r2SCAN meta-GGA predicts that an O atom (bonded to 1 In, 1 Ga and 1 Zn; 3.46 Å from the defect) at interstitial H (charge +1; as a hydroxyl; nearest metals Zn at 2.3 Å, Zn at 2.4 Å, Zn at 2.5 Å, In at 2.5 Å and In at 2.7 Å) in amorphous InGaZnO4 (remark: not checked against measurements; a learned potential made the glass; without the cell's charged background, about 0.2 eV higher per unit of positive charge; with the core hole its sign may differ) has an O 1s XPS binding energy shift (initial-state approximation) referenced to the mean of all O sites in the defect-free film of -0.07 eV and a ΔEB(O 1s, initial state) with respect to the same site in the defect-free cell of 0.01 eV.